r2SCAN meta-GGA gives orthorhombic Sb₂O₃ (antimony trioxide) in Cmcm a heat of formation of -1.35 eV/atom. Experimentally, Sb2O3 (II, octahedral, Fd-3m) has a formation enthalpy of -166.6 kcal/mol (298 K).